Simulation summary

monoclinic C14H15NO2S2 (space group No. 4) | r2SCAN+rVV10 | distance to the next valence band 0.00 eV
trigonal MgSnTeO6 (space group No. 150) | r2SCAN meta-GGA | distance to the next valence band 0.00 eV
hexagonal LiBa2CuP2 (space group No. 187) | r2SCAN meta-GGA | distance to the next valence band 0.00 eV
orthorhombic PbEr2S4 (space group No. 62) | r2SCAN meta-GGA | distance to the next valence band 0.00 eV
C11H6O4 (space group P-1) | r2SCAN+rVV10 | distance to the next valence band 0.19 eV
monoclinic Ca3Tm2UN6 (space group No. 12) | r2SCAN meta-GGA | distance to the next valence band 0.01 eV
monoclinic Rb5IO6 (space group No. 12) | r2SCAN meta-GGA | distance to the next valence band 0.01 eV
orthorhombic Fr2SnO3 (space group No. 63) | r2SCAN meta-GGA | distance to the next valence band 0.00 eV
triclinic C17H16N4O2 (space group No. 2) | r2SCAN+rVV10 | distance to the next valence band 0.02 eV
orthorhombic Rb2CuTaS4 (space group No. 70) | r2SCAN+rVV10 | distance to the next valence band 0.00 eV
monoclinic C9H9N5O3 (space group No. 9) | r2SCAN+rVV10 | distance to the next valence band 0.00 eV
orthorhombic B2P2N2Br4Cl6 (space group No. 64) | r2SCAN+rVV10 | distance to the next valence band 0.00 eV
tetragonal Li2MgHfO4 (space group No. 119) | r2SCAN meta-GGA | distance to the next valence band 0.47 eV
trigonal TlBiCr2O8 (space group No. 147) | r2SCAN meta-GGA | distance to the next valence band 0.62 eV
orthorhombic BaMgS2 (space group No. 62) | r2SCAN+rVV10 | distance to the next valence band 0.00 eV
KCuIF (space group P3m1) | r2SCAN+rVV10 | distance to the next valence band 0.00 eV
monoclinic Na3SmSc2Te6 (space group No. 12) | r2SCAN+rVV10 | distance to the next valence band 0.00 eV
rhombohedral BaCaSbI (space group No. 166) | r2SCAN+rVV10 | distance to the next valence band 0.00 eV
monoclinic Sm5As2O10Cl (space group No. 12) | r2SCAN meta-GGA | distance to the next valence band 0.27 eV
rhombohedral Tl3F4 (space group No. 166) | r2SCAN meta-GGA | distance to the next valence band 0.00 eV
Cu2SiSe2S (space group Cmc21) | r2SCAN meta-GGA | distance to the next valence band 0.29 eV
orthorhombic Rb2Pt3S4 (space group No. 69) | r2SCAN+rVV10 | distance to the next valence band 0.39 eV
trigonal CsCaNdBr6 (space group No. 163) | r2SCAN+rVV10 | distance to the next valence band 0.00 eV
monoclinic BaSrAg2H6 (space group No. 15) | r2SCAN meta-GGA | distance to the next valence band 0.93 eV